* glassy InGaZnO$_{4}$, O atom (bonded to 3 Ga; 2.99 Å from the defect) at an O vacancy holding two H (charge +2; as one H on metal and a hydroxyl; the missing O was bonded to 1 In, 1 Ga and 1 Zn; nearest metals Ga at 1.8 Å, In at 2.4 Å, Zn at 2.5 Å, Zn at 3.0 Å and Ga at 3.6 Å): r2SCAN meta-GGA (remark: such values missed their lab check; a learned potential made the glass) ¹⁷O quadrupolar coupling constant C_Q 6.11 MHz, quadrupolar asymmetry parameter η$_{Q}$ 0.29